C_{O} in baddeleyite (zirconium(IV) oxide) (defect charge +3, O site with CN = 3, C1 point symmetry) was studied in RPBE at r2SCAN's lattice, where its mean separation of the defect's carbon atom from 2 neighbouring oxygen atoms equals 1.396 angstrom.
The C_{O}–Sr_{Hf} center in monoclinic hafnium(IV) oxide (P2₁/c) (defect charge +2, O site with CN = 3, C1 point symmetry) was studied in HSE06 at r2SCAN's lattice, where its mean separation of the defect's carbon atom from 2 neighbouring oxygen atoms equals 1.312 angstrom.
C on O's site in bixbyite In2O3 (Ia-3) (charge +2, C1 symmetry) was studied in PBEsol at r2SCAN's lattice, where its mean separation of the defect's carbon atom from 2 neighbouring oxygen atoms equals 1.289 angstrom.
C_{O} in alpha-aluminum(III) oxide (charge state +3, C1 symmetry) was studied in PBEsol at r2SCAN's lattice, where its mean separation of the defect's carbon atom from 2 neighbouring oxygen atoms equals 1.430 angstrom.
Within PBEsol at r2SCAN's lattice, the C_{Si}–Vac_{O} center in alpha-quartz silicon(IV) oxide (charge state -2, C1 symmetry) (remark: the structure may be metastable in r2SCAN) is found to have a mean separation of the defect's carbon atom from 2 neighbouring oxygen atoms of 1.424 angstrom.
The Be_{Ga}–C_{O} center in beta-gallium sesquioxide (defect charge +3, Ga site with CN = 6 and O site with CN = 4, C1 (pseudo-Cs) symmetry) was studied in RPBE at r2SCAN's lattice, where its mean separation of the defect's carbon atom from 2 neighbouring oxygen atoms equals 1.295 angstrom and its shortest Be–O bond length at the defect equals 1.567 angstrom.